First-principles data

crystal	space group	case	functional	remark	result
ordered Hf0.5Zr0.5O2	No. 7	Sc substituting for Hf paired with C substituting for O, polar orthorhombic phase, Hf and Zr in alternate (001) planes, charge -1, on the O site with 2 Hf at 2.04 to 2.13 Å and 1 Zr at 2.17 Å	DFT (r2SCAN)	such values missed their lab check	O 1s binding energy shift relative to defect-free bulk in the initial-state approximation (single atom 1.4 Å from the defect centre) 1.09 eV; O 1s binding energy shift relative to defect-free bulk in the initial-state approximation (single atom 2.3 Å from the defect centre) -0.33 eV; O 1s binding energy shift relative to defect-free bulk in the initial-state approximation (single atom 2.4 Å from the defect centre) -0.39 eV; O 1s binding energy shift relative to defect-free bulk in the initial-state approximation (single atom 2.7 Å from the defect centre) -0.20 eV; O 1s binding energy shift relative to defect-free bulk in the initial-state approximation (single atom 2.8 Å from the defect centre) -0.20 eV; mean initial-state O 1s binding energy shift of 2 atoms at 3.1 Å from the defect centre, relative to the pristine crystal -0.26 eV
baddeleyite-type HfO2	-	Cu in an interstitial position paired with Sc substituting for Hf, charge +2	DFT (r2SCAN)	such values missed their lab check	O 1s binding energy shift relative to defect-free bulk in the initial-state approximation (single atom 3.0 Å from the defect centre) 0.34 eV; O 1s binding energy shift relative to defect-free bulk in the initial-state approximation (single atom 3.2 Å from the defect centre) 0.27 eV; O 1s binding energy shift relative to defect-free bulk in the initial-state approximation (single atom 3.6 Å from the defect centre) 0.51 eV; O 1s binding energy shift relative to defect-free bulk in the initial-state approximation (single atom 4.1 Å from the defect centre) 0.51 eV; O 1s binding energy shift relative to defect-free bulk in the initial-state approximation (single atom 5.4 Å from the defect centre) 0.60 eV